{"compound": "In3Al4P3As4", "space_group": "R3m", "method": "PBEsol", "volume [Å³ per atom]": 24}
{"compound": "Au6CdZrSe6", "space_group": "R3", "method": "PBE", "volume [Å³ per atom]": 27}
{"compound": "trigonal InGaBi2", "space_group": "P3m1, #156", "method": "PET-OMAD-S (machine-learned potential)", "remark": "without LO-TO splitting", "highest zone-center phonon [cm⁻¹]": 165}
{"compound": "monoclinic W4S7Se", "space_group": "Pm, #6", "method": "PBE", "hole mass (harmonic mean over directions) [m_e]": 0.676}
{"compound": "rhombohedral KHTa2O6", "space_group": "R3, #146", "method": "PBE", "density [g/cm³]": 5.560, "mean distance to the nearest neighbour [Å]": 1.879, "lattice constant a [Å]": 5.194, "lattice constant c [Å]": 19.10, "mean distance from the K site to its 3 nearest neighbours [Å]": 2.711}
{"compound": "tetragonal WIrO6", "space_group": "P4/mmm, #123", "system": "(100) biaxial strain, ε = +1%", "method": "PET-MAD-S 1.6 (machine-learned potential)", "energy relative to the unstrained cell [meV/atom]": 3.164, "mean in-plane stress, positive in tension [GPa]": 3.755}
{"compound": "tetragonal Cd2SSe", "space_group": "P-4m2, #115", "system": "(110) biaxial strain, ε = -1.5%", "method": "HSE06@PBE", "theoretical band gap [eV]": 1.5}
{"compound": "cadmium thiogallate (CdGa2S4)", "method": "PBE", "formation energy [eV per atom]": -0.7}
{"compound": "trigonal HgMnS2", "space_group": "P3m1, #156", "system": "constrained to the HgZnS2 lattice", "method": "HSE03", "largest spin moment on one atom [μB]": 4.481}
{"compound": "tetragonal La2FeScO6", "space_group": "P4/mmm, #123", "system": "at p = 5 GPa", "method": "PBE", "density of states within about 0.2 eV of the Fermi level [states/eV per atom]": 0.407, "spin polarisation near the Fermi level [%]": -77.81}
{"compound": "cubic Cu4Br3Cl", "space_group": "Pm-3m, #221", "method": "PET-MAD-S 1.6 (machine-learned potential)", "shear modulus (Hill average) [GPa]": 10.18, "Young's modulus (Hill average) [GPa]": 29.05, "elastic constant C11 [GPa]": 83.77, "elastic constant C12 [GPa]": 57.75, "elastic constant C44 [GPa]": 8.63, "Poisson's ratio (Hill average)": 0.427}
{"compound": "romarchite (SnO)", "system": "(001) biaxial strain, ε = -1%", "method": "rVV10", "lowest optical phonon at the zone centre (negative if imaginary) [cm⁻¹]": 109.9}
{"compound": "NbWSe3S", "system": "two-dimensional structure, +1.6% equibiaxial in-plane strain", "method": "PBE", "theoretical band gap [eV]": 0.0}
{"compound": "Ga3PAs2", "space_group": "P3m1", "method": "PBEsol", "electron effective mass [electron masses]": 0.13}
{"compound": "SnGe3Se4", "space_group": "Pm", "system": "+1.12% shear strain between [010] and [001]", "method": "rev-vdW-DF2", "theoretical smallest direct gap [eV]": 0.790}
{"compound": "WMoTe4", "space_group": "Pm", "method": "HSE06", "theoretical band gap [eV]": 0.0}